Computed values

Task: estimate the PET-OMat-S (machine-learned potential) result for Ca6Zn5Ga (space group Cmmm).
Answer: K_0 32 GPa

Task: estimate the PET-OMat-S (machine-learned potential) result for Co3IrAl4 (space group Pmmm).
Answer: K_0 186 GPa

Q: What does DFT (PBEsol) give for Pb3SrO4 (space group Cmmm)?
A: The K_0 is 98 GPa.

Q: What does DFT (PBEsol) give for intermetallic PdCu4Zn5 (space group P4/mmm)?
A: The K_0 is 142 GPa.

Q: What does PET-OMat-S (machine-learned potential) give for TiNbCoSi2 (titanium niobium cobalt silicide) (space group C2/m)?
A: The K_0 is 185 GPa.

Q: What does DFT (r2SCAN) give for Ca2ZrPbO6 (calcium zirconium lead oxide) (space group R3)?
A: The K_0 is 141 GPa.

Task: estimate the rVV10 result for SnPtO4 (space group C2/m).
Answer: K_0 89 GPa

Task: estimate the DFT (PBEsol) result for La5P4S (space group I4/mmm).
Answer: K_0 81 GPa

Task: estimate the DFT (PBEsol) result for Y3AuAl3Ge2 (yttrium gold aluminum germanide) (space group P-62m).
Answer: K_0 91 GPa

Task: estimate the PET-OMAD-S (machine-learned potential) result for Ti4AuIn3 (space group P4/mmm).
Answer: K_0 105 GPa

Task: estimate the MACE-MPA-0+D3(BJ) (machine-learned potential) result for Ir2Sb2TeS (space group P21).
Answer: K_0 153 GPa

Q: What does DFT (LDA) give for intermetallic ZrMnCu4 (space group F-43m)?
A: The K_0 is 162 GPa.

Task: estimate the HISS result for intermetallic YNiAlGa (space group Cmc2_1).
Answer: K_0 101 GPa

Q: What does MACE-MPA-0 (machine-learned potential) give for Mg2Sc6O (magnesium scandium oxide) (space group Fm-3m)?
A: The K_0 is 71 GPa.

Q: What does DFT (PBEsol) give for Sc8Fe2In3Ga3 (space group I4/mmm)?
A: The K_0 is 89 GPa.

Q: What does PET-OMat-S (machine-learned potential) give for intermetallic MnPd3PtZn3 (space group Pmmm)?
A: The K_0 is 143 GPa.

Q: What does DFT (PBEsol) give for ThTlTe2Br (space group P21/m)?
A: The K_0 is 21 GPa.

Task: estimate the rVV10 result for Ga5InTeSe5 (space group Cm).
Answer: K_0 29 GPa

Q: What does DFT (PBEsol) give for intermetallic SrMgAu2Ga2 (space group P-3m1)?
A: The K_0 is 70 GPa.

Q: What does PET-MAD-S 1.6 (machine-learned potential) give for intermetallic Sr3YZn4 (space group P4/mmm)?
A: The K_0 is 33 GPa.

Q: What does DFT (PBEsol) give for ordered Ti4Al1.5Ga1.5 (space group C2/m)?
A: The K_0 is 127 GPa.

Task: estimate the SevenNet-0 (machine-learned potential) result for RbCrSe2 (rubidium chromium selenide) (space group P-3m1).
Answer: K_0 43 GPa

Task: estimate the DFT (PBEsol) result for intermetallic HfPdCu (space group I4mm).
Answer: K_0 168 GPa

Task: estimate the DFT (r2SCAN) result for SrMg2O3 (strontium magnesium oxide) (space group Immm).
Answer: K_0 125 GPa